Computed values

* AlP0.5As0.5–ZnS heterointerface on GaP0.9375Sb0.0625(110): HSE06 + SOC barrier height for holes going from AlP0.5As0.5 to ZnS 1.005 eV, calculated Eg(AlAs0.5P0.5) 1.866 eV, calculated Eg(ZnS) 3.140 eV